Relaxed structures from a DFT study of a neutral Sb atom on As's site in clean GaAs(001)-c(4×4)β, strained by +3.0% in its plane

They can include metastable forms and reference structures, such as a clean host or a free molecule. Learned potentials proposed many of the starting structures, and made any amorphous part.

A slab (As61Ga48H12Sb), relaxed in r2SCAN+rVV10 with the first 28 atoms held:
122
Lattice="11.6343 0 0 0 11.6343 0 0 0 32.5" pbc="T T F"
H 3.525 0.616 6
H 9.342 0.616 6
H 5.201 2.292 6
H 11.018 2.292 6
H 0.616 3.525 6
H 6.433 3.525 6
H 3.525 6.433 6
H 9.342 6.433 6
H 5.201 8.109 6
H 11.018 8.109 6
H 0.616 9.342 6
H 6.433 9.342 6
As 4.363 1.454 6.968
As 10.18 1.454 6.968
As 1.454 4.363 6.968
As 7.271 4.363 6.968
As 4.363 7.271 6.968
As 10.18 7.271 6.968
As 1.454 10.18 6.968
As 7.271 10.18 6.968
Ga 0 0 8.35
Ga 5.817 0 8.35
Ga 2.909 2.909 8.35
Ga 8.726 2.909 8.35
Ga 0 5.817 8.35
Ga 5.817 5.817 8.35
Ga 2.909 8.726 8.35
Ga 8.726 8.726 8.35
As 1.462 1.415 9.724
As 7.279 1.415 9.722
As 4.324 4.369 9.729
As 10.141 4.371 9.72
As 1.462 7.232 9.724
As 7.279 7.233 9.721
As 4.324 10.187 9.72
As 10.141 10.188 9.728
Ga 5.783 2.868 11.073
Ga 11.597 2.874 11.067
Ga 2.832 5.744 11.132
Ga 8.652 5.743 11.123
Ga 5.78 8.689 11.065
Ga 11.6 8.687 11.075
Ga 2.835 11.558 11.125
Ga 8.649 11.563 11.131
As 4.32 7.229 12.45
As 4.319 1.399 12.451
As 10.132 1.417 12.45
As 1.383 4.299 12.497
As 7.213 4.3 12.492
As 10.131 7.221 12.45
As 1.397 10.115 12.497
As 7.202 10.115 12.492
Ga 2.863 2.842 13.835
Ga 5.759 5.77 13.838
Ga 8.677 8.666 13.838
Ga 11.573 11.594 13.835
Ga 8.686 2.86 13.855
Ga 11.562 5.769 13.855
Ga 2.874 8.667 13.855
Ga 5.75 11.576 13.855
As 1.404 1.397 15.209
As 7.221 1.398 15.206
As 4.306 4.31 15.199
As 1.404 7.215 15.209
As 7.221 7.215 15.215
As 10.123 10.132 15.199
As 10.122 4.317 15.257
As 4.308 10.123 15.257
Ga 5.755 2.847 16.567
Ga 11.605 2.848 16.605
Ga 2.844 5.744 16.575
Ga 8.655 5.787 16.624
Ga 5.779 8.646 16.617
Ga 11.59 8.69 16.567
Ga 2.83 11.586 16.613
Ga 8.679 11.587 16.574
As 4.283 1.43 17.959
As 10.154 1.371 17.959
As 1.431 4.3 17.984
As 7.187 4.294 17.955
As 4.275 7.183 17.967
As 10.162 7.253 17.967
As 1.367 10.132 17.984
As 7.245 10.138 17.956
Ga 8.735 2.892 19.271
Ga 5.676 5.679 19.347
Ga 11.613 5.777 19.327
Ga 2.821 8.656 19.327
Ga 8.758 8.754 19.347
Ga 5.699 11.541 19.272
Ga 2.845 2.843 19.422
Ga 11.589 11.59 19.422
As 7.217 7.216 20.487
As 10.202 4.277 20.645
As 4.232 10.158 20.645
As 1.4 1.399 20.797
Sb 7.218 1.399 20.81
As 1.4 7.216 20.753
As 4.238 4.285 20.907
As 10.195 10.149 20.908
Ga 8.655 5.76 21.782
Ga 5.778 8.673 21.781
Ga 11.58 2.87 22.182
Ga 2.625 5.677 22.236
Ga 0.175 8.756 22.235
Ga 2.854 11.563 22.183
Ga 8.874 0.087 22.359
Ga 5.56 2.712 22.358
As 7.26 4.472 23.32
As 9.968 7.151 23.29
As 4.466 7.282 23.29
As 7.174 9.96 23.319
As 1.239 4.28 23.747
As 1.561 10.152 23.748
As 4.195 1.221 23.807
As 10.24 1.578 23.807
As 6.307 6.324 24.733
As 8.127 8.109 24.733
As 9.067 3.536 24.804
As 10.892 5.375 24.789
As 3.542 9.057 24.789
As 5.367 10.897 24.804

A slab (As61Ga48H12Sb), relaxed in r2SCAN+rVV10 with the first 28 atoms held:
122
Lattice="11.6343 0 0 0 11.6343 0 0 0 32.5" pbc="T T F"
H 3.525 0.616 6
H 9.342 0.616 6
H 5.201 2.292 6
H 11.018 2.292 6
H 0.616 3.525 6
H 6.433 3.525 6
H 3.525 6.433 6
H 9.342 6.433 6
H 5.201 8.109 6
H 11.018 8.109 6
H 0.616 9.342 6
H 6.433 9.342 6
As 4.363 1.454 6.968
As 10.18 1.454 6.968
As 1.454 4.363 6.968
As 7.271 4.363 6.968
As 4.363 7.271 6.968
As 10.18 7.271 6.968
As 1.454 10.18 6.968
As 7.271 10.18 6.968
Ga 0 0 8.35
Ga 5.817 0 8.35
Ga 2.909 2.909 8.35
Ga 8.726 2.909 8.35
Ga 0 5.817 8.35
Ga 5.817 5.817 8.35
Ga 2.909 8.726 8.35
Ga 8.726 8.726 8.35
As 1.462 1.415 9.719
As 7.279 1.415 9.727
As 4.324 4.37 9.729
As 10.141 4.371 9.72
As 1.462 7.232 9.727
As 7.279 7.232 9.719
As 4.324 10.188 9.72
As 10.141 10.188 9.729
Ga 5.781 2.87 11.077
Ga 11.598 2.871 11.063
Ga 2.833 5.744 11.135
Ga 8.651 5.743 11.12
Ga 5.781 8.688 11.062
Ga 11.599 8.688 11.077
Ga 2.833 11.56 11.121
Ga 8.65 11.561 11.135
As 4.323 7.231 12.449
As 4.311 1.401 12.451
As 10.139 1.415 12.45
As 1.383 4.293 12.495
As 7.214 4.305 12.495
As 10.127 7.219 12.45
As 1.398 10.121 12.495
As 7.201 10.109 12.494
Ga 2.858 2.842 13.843
Ga 8.691 2.861 13.847
Ga 5.762 5.778 13.845
Ga 11.559 5.76 13.847
Ga 2.877 8.675 13.847
Ga 8.674 8.658 13.845
Ga 5.745 11.575 13.847
Ga 11.578 11.594 13.843
As 1.404 1.397 15.232
As 7.221 1.397 15.182
As 4.307 4.313 15.196
As 1.404 7.215 15.182
As 7.221 7.215 15.241
As 10.122 10.128 15.196
As 10.121 4.314 15.26
As 4.309 10.126 15.26
Ga 5.768 2.847 16.547
Ga 11.592 8.671 16.547
Ga 11.592 2.848 16.624
Ga 2.842 5.763 16.555
Ga 8.658 5.771 16.643
Ga 5.777 8.663 16.636
Ga 2.843 11.586 16.631
Ga 8.666 11.587 16.555
As 4.327 1.437 17.958
As 10.109 1.364 17.958
As 1.436 4.325 17.965
As 7.183 4.269 17.973
As 4.272 7.185 17.967
As 10.165 7.251 17.967
As 1.362 10.107 17.965
As 7.249 10.162 17.973
Ga 8.662 2.821 19.331
Ga 5.679 5.68 19.343
Ga 11.61 5.774 19.331
Ga 2.824 8.659 19.331
Ga 8.755 8.753 19.342
Ga 5.772 11.612 19.331
Ga 2.921 2.918 19.361
Ga 11.513 11.515 19.361
As 7.217 7.216 20.469
As 10.159 4.275 20.633
As 4.274 10.159 20.633
Sb 1.4 1.399 20.833
As 7.217 1.399 20.77
As 1.4 7.216 20.77
As 4.285 4.285 20.914
As 10.149 10.149 20.913
Ga 8.653 5.779 21.77
Ga 5.781 8.654 21.769
Ga 8.772 0.174 22.258
Ga 5.662 2.625 22.257
Ga 11.476 2.959 22.262
Ga 2.625 5.661 22.258
Ga 0.175 8.772 22.257
Ga 2.958 11.474 22.263
As 7.268 4.469 23.29
As 9.964 7.165 23.289
As 4.47 7.268 23.288
As 7.165 9.964 23.29
As 4.314 1.195 23.8
As 10.121 1.604 23.8
As 1.196 4.313 23.801
As 1.604 10.119 23.801
As 6.309 6.309 24.707
As 8.125 8.124 24.707
As 9.01 3.586 24.83
As 10.848 5.424 24.83
As 3.587 9.008 24.83
As 5.424 10.847 24.83

A slab (As61Ga48H12Sb), relaxed in r2SCAN+rVV10 with the first 28 atoms held:
122
Lattice="11.6343 0 0 0 11.6343 0 0 0 32.5" pbc="T T F"
H 3.525 0.616 6
H 9.342 0.616 6
H 5.201 2.292 6
H 11.018 2.292 6
H 0.616 3.525 6
H 6.433 3.525 6
H 3.525 6.433 6
H 9.342 6.433 6
H 5.201 8.109 6
H 11.018 8.109 6
H 0.616 9.342 6
H 6.433 9.342 6
As 4.363 1.454 6.968
As 10.18 1.454 6.968
As 1.454 4.363 6.968
As 7.271 4.363 6.968
As 4.363 7.271 6.968
As 10.18 7.271 6.968
As 1.454 10.18 6.968
As 7.271 10.18 6.968
Ga 0 0 8.35
Ga 5.817 0 8.35
Ga 2.909 2.909 8.35
Ga 8.726 2.909 8.35
Ga 0 5.817 8.35
Ga 5.817 5.817 8.35
Ga 2.909 8.726 8.35
Ga 8.726 8.726 8.35
As 1.461 1.415 9.723
As 7.278 1.418 9.725
As 4.326 4.369 9.728
As 10.138 4.372 9.719
As 1.463 7.233 9.726
As 7.28 7.23 9.719
As 4.323 10.187 9.721
As 10.142 10.189 9.729
Ga 5.78 2.869 11.08
Ga 11.59 2.872 11.062
Ga 2.838 5.745 11.13
Ga 8.653 5.744 11.126
Ga 5.78 8.683 11.059
Ga 11.601 8.69 11.079
Ga 2.834 11.557 11.126
Ga 8.652 11.568 11.13
As 4.313 1.398 12.457
As 10.135 1.418 12.458
As 1.381 4.298 12.479
As 7.213 4.304 12.499
As 4.323 7.229 12.455
As 10.131 7.223 12.454
As 1.398 10.117 12.505
As 7.203 10.11 12.475
Ga 2.839 2.842 13.829
Ga 11.577 5.767 13.843
Ga 8.676 8.677 13.834
Ga 5.752 11.558 13.84
Ga 11.579 11.597 13.849
Ga 8.683 2.862 13.86
Ga 5.764 5.775 13.851
Ga 2.877 8.668 13.861
As 1.404 1.397 15.239
As 7.218 1.372 15.188
As 4.28 4.309 15.181
As 10.143 4.321 15.245
As 1.405 7.215 15.213
As 7.226 7.24 15.224
As 10.125 10.133 15.206
As 4.31 10.125 15.264
Ga 5.678 2.773 16.504
Ga 11.594 2.853 16.634
Ga 2.841 5.746 16.585
Ga 8.733 5.849 16.591
Ga 5.78 8.667 16.644
Ga 11.604 8.699 16.577
Ga 2.836 11.574 16.643
Ga 8.681 11.585 16.585
As 10.16 1.345 17.993
As 4.282 1.411 17.996
As 1.432 4.303 18
Sb 7.185 4.267 17.999
As 4.25 7.211 17.981
As 10.19 7.277 17.987
As 1.368 10.131 18.003
As 7.249 10.163 17.988
Ga 11.611 5.767 19.349
Ga 2.819 8.675 19.348
Ga 5.772 11.608 19.347
Ga 8.749 2.743 19.428
Ga 2.843 2.849 19.438
Ga 5.586 5.746 19.435
Ga 8.757 8.762 19.358
Ga 11.599 11.58 19.44
As 7.212 7.24 20.517
As 10.214 4.25 20.688
As 4.255 10.184 20.654
As 1.401 1.403 20.819
As 7.224 1.368 20.817
As 1.4 7.215 20.787
As 10.17 10.17 20.919
As 4.23 4.269 20.951
Ga 8.665 5.764 21.782
Ga 5.774 8.693 21.808
Ga 11.596 2.874 22.229
Ga 2.87 11.568 22.191
Ga 8.779 0.143 22.291
Ga 5.661 2.641 22.266
Ga 2.614 5.662 22.29
Ga 0.161 8.773 22.257
As 7.273 4.458 23.296
As 9.969 7.155 23.301
As 4.456 7.283 23.298
As 7.159 9.978 23.338
As 4.263 1.233 23.765
As 10.172 1.571 23.776
As 1.232 4.279 23.815
As 1.569 10.169 23.759
As 6.302 6.305 24.714
As 8.118 8.106 24.729
As 9.047 3.537 24.803
As 10.871 5.379 24.815
As 3.537 9.059 24.803
As 5.364 10.899 24.821

A slab (As61Ga48H12Sb), relaxed in r2SCAN+rVV10 with the first 28 atoms held:
122
Lattice="11.6343 0 0 0 11.6343 0 0 0 32.5" pbc="T T F"
H 3.525 0.616 6
H 9.342 0.616 6
H 5.201 2.292 6
H 11.018 2.292 6
H 0.616 3.525 6
H 6.433 3.525 6
H 3.525 6.433 6
H 9.342 6.433 6
H 5.201 8.109 6
H 11.018 8.109 6
H 0.616 9.342 6
H 6.433 9.342 6
As 4.363 1.454 6.968
As 10.18 1.454 6.968
As 1.454 4.363 6.968
As 7.271 4.363 6.968
As 4.363 7.271 6.968
As 10.18 7.271 6.968
As 1.454 10.18 6.968
As 7.271 10.18 6.968
Ga 0 0 8.35
Ga 5.817 0 8.35
Ga 2.909 2.909 8.35
Ga 8.726 2.909 8.35
Ga 0 5.817 8.35
Ga 5.817 5.817 8.35
Ga 2.909 8.726 8.35
Ga 8.726 8.726 8.35
As 1.465 1.414 9.721
As 7.276 1.416 9.725
As 4.324 4.367 9.728
As 10.142 4.372 9.72
As 1.461 7.231 9.726
As 7.28 7.233 9.721
As 4.323 10.191 9.719
As 10.141 10.187 9.729
Ga 5.782 2.871 11.08
Ga 11.603 2.874 11.061
Ga 2.831 5.737 11.13
Ga 8.652 5.744 11.124
Ga 5.782 8.696 11.059
Ga 11.598 8.687 11.079
Ga 2.834 11.557 11.128
Ga 8.645 11.56 11.129
As 10.136 1.416 12.433
As 4.321 7.232 12.43
As 4.315 1.4 12.458
As 1.383 4.296 12.502
As 7.214 4.306 12.498
As 10.129 7.22 12.458
As 1.396 10.115 12.501
As 7.201 10.112 12.499
Ga 2.858 2.839 13.848
Ga 8.704 2.858 13.84
Ga 5.76 5.796 13.83
Ga 2.875 8.651 13.842
Ga 11.562 11.595 13.829
Ga 11.563 5.765 13.861
Ga 8.674 8.661 13.852
Ga 5.749 11.578 13.86
As 1.379 1.392 15.217
As 7.248 1.4 15.188
As 4.308 4.338 15.179
As 1.404 7.213 15.213
As 7.221 7.215 15.244
As 4.305 10.101 15.243
As 10.124 10.13 15.205
As 10.121 4.315 15.265
Ga 5.83 2.926 16.501
Ga 11.586 2.848 16.634
Ga 2.844 5.749 16.585
Ga 5.775 8.658 16.643
Ga 11.58 8.675 16.577
Ga 2.77 11.508 16.576
Ga 8.686 11.588 16.585
Ga 8.667 5.782 16.653
Sb 4.304 1.44 17.999
As 10.133 1.369 17.994
As 1.406 4.325 18.001
As 7.207 4.294 17.99
As 4.273 7.184 17.982
As 10.161 7.249 17.984
As 1.341 10.104 18.005
As 7.274 10.136 17.986
Ga 8.67 2.822 19.349
Ga 11.593 5.778 19.35
Ga 2.83 8.66 19.348
Ga 5.671 5.678 19.358
Ga 8.77 8.747 19.361
Ga 5.85 11.533 19.42
Ga 11.583 11.592 19.439
Ga 2.767 2.924 19.515
As 7.216 7.214 20.499
As 10.179 4.25 20.66
As 4.258 10.155 20.676
As 1.371 1.403 20.844
As 7.247 1.393 20.814
As 1.4 7.214 20.786
As 4.257 4.293 20.949
As 10.171 10.172 20.922
Ga 8.663 5.763 21.789
Ga 5.764 8.643 21.809
Ga 11.547 2.866 22.224
Ga 2.868 11.567 22.194
Ga 8.798 0.166 22.295
Ga 5.657 2.636 22.259
Ga 2.634 5.678 22.29
Ga 0.167 8.778 22.256
As 7.273 4.459 23.306
As 9.972 7.159 23.298
As 4.458 7.276 23.337
As 7.16 9.972 23.303
As 4.267 1.231 23.762
As 10.171 1.576 23.811
As 1.222 4.274 23.778
As 1.571 10.169 23.765
As 6.32 6.306 24.736
As 8.126 8.122 24.72
As 9.046 3.554 24.82
As 10.883 5.387 24.808
As 3.546 9.073 24.816
As 5.383 10.899 24.803

A slab (As61Ga48H12Sb), relaxed in r2SCAN+rVV10 with the first 28 atoms held:
122
Lattice="11.6343 0 0 0 11.6343 0 0 0 32.5" pbc="T T F"
H 3.525 0.616 6
H 9.342 0.616 6
H 5.201 2.292 6
H 11.018 2.292 6
H 0.616 3.525 6
H 6.433 3.525 6
H 3.525 6.433 6
H 9.342 6.433 6
H 5.201 8.109 6
H 11.018 8.109 6
H 0.616 9.342 6
H 6.433 9.342 6
As 4.363 1.454 6.968
As 10.18 1.454 6.968
As 1.454 4.363 6.968
As 7.271 4.363 6.968
As 4.363 7.271 6.968
As 10.18 7.271 6.968
As 1.454 10.18 6.968
As 7.271 10.18 6.968
Ga 0 0 8.35
Ga 5.817 0 8.35
Ga 2.909 2.909 8.35
Ga 8.726 2.909 8.35
Ga 0 5.817 8.35
Ga 5.817 5.817 8.35
Ga 2.909 8.726 8.35
Ga 8.726 8.726 8.35
As 1.462 1.415 9.728
As 7.28 1.415 9.714
As 4.323 4.368 9.731
As 10.141 4.371 9.725
As 1.463 7.232 9.713
As 7.279 7.233 9.724
As 4.324 10.187 9.725
As 10.143 10.188 9.731
Ga 5.781 2.854 11.068
Ga 11.595 2.874 11.075
Ga 2.817 5.741 11.125
Ga 8.65 5.744 11.128
Ga 5.782 8.688 11.07
Ga 11.616 8.689 11.067
Ga 2.837 11.558 11.133
Ga 8.653 11.577 11.126
As 4.296 7.227 12.437
As 10.155 7.223 12.437
As 4.315 1.399 12.465
As 10.136 1.417 12.465
As 1.382 4.296 12.509
As 7.209 4.279 12.483
As 1.399 10.118 12.509
As 7.206 10.135 12.483
Ga 5.685 5.701 13.791
Ga 8.753 8.734 13.79
Ga 2.846 2.83 13.859
Ga 8.683 2.856 13.871
Ga 11.565 5.769 13.87
Ga 2.872 8.667 13.87
Ga 5.754 11.579 13.871
Ga 11.591 11.606 13.859
As 7.221 1.397 15.227
As 4.282 4.287 15.222
As 1.404 7.215 15.227
As 10.149 10.155 15.222
As 1.404 1.397 15.255
As 10.144 4.292 15.279
Sb 7.223 7.214 15.262
As 4.287 10.149 15.279
Ga 5.756 2.845 16.592
Ga 11.6 2.84 16.65
Ga 2.84 5.749 16.599
Ga 11.595 8.684 16.592
Ga 8.68 11.589 16.599
Ga 8.735 5.694 16.743
Ga 5.702 8.739 16.734
Ga 2.836 11.593 16.657
As 4.305 1.434 18.009
As 10.133 1.367 18.009
As 7.188 4.242 18.03
As 1.433 4.302 18.016
As 4.246 7.189 18.023
As 10.192 7.247 18.023
As 1.366 10.129 18.016
As 7.246 10.189 18.03
Ga 2.85 2.846 19.447
Ga 8.667 2.804 19.381
Ga 5.676 5.677 19.371
Ga 11.628 5.77 19.381
Ga 2.808 8.663 19.38
Ga 8.76 8.757 19.371
Ga 5.769 11.629 19.381
Ga 11.586 11.587 19.447
As 7.218 7.216 20.503
As 10.184 4.251 20.664
As 4.251 10.183 20.664
As 1.401 1.399 20.819
As 7.218 1.399 20.824
As 1.401 7.216 20.824
As 4.264 4.264 20.928
As 10.171 10.17 20.928
Ga 8.668 5.765 21.794
Ga 5.767 8.668 21.792
Ga 11.57 2.865 22.202
Ga 2.865 11.568 22.203
Ga 8.779 0.154 22.282
Ga 5.657 2.644 22.281
Ga 2.645 5.655 22.281
Ga 0.157 8.778 22.281
As 7.277 4.463 23.311
As 9.972 7.158 23.31
As 4.464 7.276 23.309
As 7.159 9.97 23.31
As 4.263 1.23 23.775
As 10.173 1.569 23.775
As 1.232 4.262 23.776
As 1.57 10.171 23.777
As 6.314 6.313 24.729
As 8.122 8.12 24.729
As 9.059 3.542 24.807
As 10.892 5.375 24.807
As 3.544 9.057 24.807
As 5.376 10.891 24.807

A slab (As61Ga48H12Sb), relaxed in r2SCAN+rVV10 with the first 28 atoms held:
122
Lattice="11.6343 0 0 0 11.6343 0 0 0 32.5" pbc="T T F"
H 3.525 0.616 6
H 9.342 0.616 6
H 5.201 2.292 6
H 11.018 2.292 6
H 0.616 3.525 6
H 6.433 3.525 6
H 3.525 6.433 6
H 9.342 6.433 6
H 5.201 8.109 6
H 11.018 8.109 6
H 0.616 9.342 6
H 6.433 9.342 6
As 4.363 1.454 6.968
As 10.18 1.454 6.968
As 1.454 4.363 6.968
As 7.271 4.363 6.968
As 4.363 7.271 6.968
As 10.18 7.271 6.968
As 1.454 10.18 6.968
As 7.271 10.18 6.968
Ga 0 0 8.35
Ga 5.817 0 8.35
Ga 2.909 2.909 8.35
Ga 8.726 2.909 8.35
Ga 0 5.817 8.35
Ga 5.817 5.817 8.35
Ga 2.909 8.726 8.35
Ga 8.726 8.726 8.35
As 1.46 1.415 9.725
As 7.278 1.416 9.731
As 4.324 4.37 9.733
As 10.141 4.372 9.708
As 1.462 7.232 9.731
As 7.28 7.234 9.722
As 4.323 10.189 9.708
As 10.141 10.188 9.734
Ga 5.779 2.872 11.083
Ga 11.581 2.873 11.058
Ga 2.834 5.741 11.141
Ga 8.666 5.745 11.113
Ga 5.781 8.706 11.054
Ga 11.6 8.687 11.085
Ga 2.833 11.543 11.116
Ga 8.65 11.563 11.142
As 4.312 1.375 12.442
As 4.325 7.257 12.436
As 10.134 1.416 12.464
As 1.358 4.294 12.486
As 7.237 4.308 12.484
As 10.13 7.222 12.462
As 1.396 10.117 12.509
As 7.203 10.112 12.505
Ga 2.781 2.764 13.79
Ga 5.837 5.856 13.792
Ga 8.688 2.861 13.87
Ga 11.557 5.765 13.87
Ga 2.877 8.673 13.87
Ga 8.687 8.672 13.862
Ga 5.75 11.573 13.87
Ga 11.568 11.585 13.86
As 7.246 1.373 15.224
Sb 4.305 4.314 15.222
As 1.378 7.241 15.225
As 10.124 10.131 15.222
As 1.379 1.374 15.257
As 10.12 4.316 15.279
As 7.245 7.24 15.262
As 4.31 10.126 15.279
Ga 11.585 2.853 16.65
Ga 11.581 8.699 16.594
Ga 8.692 11.576 16.602
Ga 5.83 2.77 16.662
Ga 2.763 5.826 16.671
Ga 8.66 5.769 16.667
Ga 5.774 8.666 16.66
Ga 2.847 11.58 16.657
As 4.308 1.407 18.034
As 10.132 1.37 18.012
As 1.404 4.307 18.041
As 7.209 4.266 18.03
As 4.267 7.212 18.024
As 10.162 7.25 17.999
As 1.367 10.131 18.018
As 7.247 10.161 18.006
Ga 8.684 2.826 19.383
Ga 5.67 5.673 19.37
Ga 11.586 5.769 19.382
Ga 2.827 8.683 19.383
Ga 8.758 8.756 19.369
Ga 5.766 11.59 19.382
Ga 11.589 11.592 19.448
Ga 2.849 2.847 19.45
As 7.215 7.215 20.504
As 10.181 4.253 20.695
As 4.251 10.183 20.695
As 1.401 1.401 20.825
As 7.219 1.396 20.799
As 1.396 7.219 20.799
As 4.263 4.264 20.929
As 10.17 10.171 20.924
Ga 8.656 5.768 21.805
Ga 5.767 8.658 21.804
Ga 11.577 2.865 22.217
Ga 2.863 11.577 22.218
Ga 8.778 0.161 22.272
Ga 5.658 2.634 22.271
Ga 2.633 5.658 22.272
Ga 0.161 8.78 22.271
As 7.269 4.458 23.317
As 9.97 7.16 23.311
As 4.458 7.271 23.315
As 7.159 9.971 23.311
As 4.269 1.236 23.785
As 10.168 1.566 23.779
As 1.235 4.27 23.785
As 1.565 10.169 23.781
As 6.309 6.31 24.735
As 8.119 8.12 24.731
As 9.057 3.542 24.81
As 10.888 5.378 24.809
As 3.541 9.057 24.81
As 5.377 10.889 24.809

A slab (As61Ga48H12Sb), relaxed in r2SCAN+rVV10 with the first 28 atoms held:
122
Lattice="11.6343 0 0 0 11.6343 0 0 0 32.5" pbc="T T F"
H 3.525 0.616 6
H 9.342 0.616 6
H 5.201 2.292 6
H 11.018 2.292 6
H 0.616 3.525 6
H 6.433 3.525 6
H 3.525 6.433 6
H 9.342 6.433 6
H 5.201 8.109 6
H 11.018 8.109 6
H 0.616 9.342 6
H 6.433 9.342 6
As 4.363 1.454 6.968
As 10.18 1.454 6.968
As 1.454 4.363 6.968
As 7.271 4.363 6.968
As 4.363 7.271 6.968
As 10.18 7.271 6.968
As 1.454 10.18 6.968
As 7.271 10.18 6.968
Ga 0 0 8.35
Ga 5.817 0 8.35
Ga 2.909 2.909 8.35
Ga 8.726 2.909 8.35
Ga 0 5.817 8.35
Ga 5.817 5.817 8.35
Ga 2.909 8.726 8.35
Ga 8.726 8.726 8.35
As 1.462 1.416 9.727
As 7.277 1.415 9.728
As 4.323 4.371 9.717
As 10.141 4.371 9.724
As 1.463 7.234 9.728
As 7.279 7.232 9.725
As 4.324 10.187 9.725
As 10.141 10.189 9.716
Ga 5.766 2.87 11.068
Ga 11.595 2.875 11.073
Ga 2.847 5.745 11.126
Ga 8.653 5.741 11.128
Ga 5.781 8.688 11.072
Ga 11.6 8.704 11.067
Ga 8.648 11.547 11.125
Ga 2.835 11.56 11.132
As 10.132 1.391 12.441
As 10.131 7.246 12.437
As 4.314 1.4 12.464
As 1.405 4.301 12.486
As 7.188 4.301 12.483
As 4.323 7.231 12.461
As 1.399 10.118 12.508
As 7.201 10.11 12.506
Ga 8.61 2.784 13.801
Ga 0 5.844 13.8
Ga 2.859 2.843 13.858
Ga 5.757 5.774 13.862
Ga 2.886 8.68 13.871
Ga 8.677 8.663 13.861
Ga 5.74 11.566 13.871
Ga 11.577 11.592 13.858
As 7.196 1.374 15.229
As 4.305 4.311 15.219
As 1.428 7.239 15.229
As 10.124 10.131 15.218
As 1.428 1.373 15.251
Sb 10.119 4.317 15.287
As 7.197 7.239 15.259
As 4.309 10.126 15.28
Ga 5.749 2.851 16.591
Ga 2.846 5.744 16.599
Ga 11.588 8.691 16.591
Ga 8.684 11.583 16.599
Ga 0.034 2.772 16.722
Ga 8.577 5.851 16.745
Ga 5.766 8.674 16.66
Ga 2.856 11.573 16.657
As 10.136 1.341 18.033
As 4.305 1.433 18.009
As 1.46 4.298 18.04
As 7.155 4.275 18.029
As 4.272 7.185 17.998
As 10.159 7.279 18.022
As 1.366 10.129 18.015
As 7.249 10.162 18.004
Ga 8.668 2.826 19.358
Ga 5.652 5.674 19.392
Ga 11.606 5.768 19.357
Ga 2.825 8.662 19.356
Ga 8.762 8.779 19.391
Ga 5.77 11.611 19.356
Ga 2.866 2.845 19.469
Ga 11.587 11.57 19.469
As 7.216 7.218 20.501
As 10.181 4.253 20.659
As 4.252 10.181 20.657
As 1.403 1.397 20.826
As 7.218 1.401 20.793
As 1.399 7.215 20.794
As 4.263 4.263 20.956
As 10.171 10.171 20.955
Ga 8.666 5.768 21.79
Ga 5.766 8.668 21.79
Ga 11.568 2.867 22.201
Ga 2.869 11.563 22.203
Ga 8.774 0.17 22.278
Ga 5.667 2.635 22.279
Ga 2.629 5.66 22.278
Ga 0.165 8.768 22.279
As 7.281 4.459 23.308
As 9.975 7.153 23.307
As 4.458 7.278 23.304
As 7.156 9.976 23.305
As 4.27 1.225 23.774
As 10.167 1.577 23.776
As 1.223 4.267 23.777
As 1.575 10.163 23.775
As 6.312 6.313 24.719
As 8.122 8.122 24.719
As 9.056 3.547 24.814
As 10.887 5.378 24.813
As 3.547 9.054 24.81
As 5.379 10.887 24.81
